{"compound": "TiHN on N/Ti-terminated TiN(100)", "method": "rev-vdW-DF2", "d(Ti_ads–N_surf), shortest [Å]": 1.95, "shortest Ti(adsorbate)–Ti(surface) bond length [Å]": 2.75, "d(H_ads–Ti_surf), shortest [Å]": 1.95, "d(N_ads–Ti_surf), shortest [Å]": 1.92, "Ti–H bond distance in the adsorbate [Å]": 1.83, "Ti–N bond distance in the adsorbate [Å]": 1.71}